r2SCAN predicts that the tin aluminum selenide SnAlSe in P4/nmm (remark: doubtful: it relaxed to a cell whose proportions differ from the given one's by over 8%; without LO-TO splitting) has an ω_max(Γ) of 208 cm^-1.
PET-OMat-S (machine-learned potential) predicts that intermetallic Hf2CrIn in P4/mmm has a volume per atom of 19.3 A^3/atom.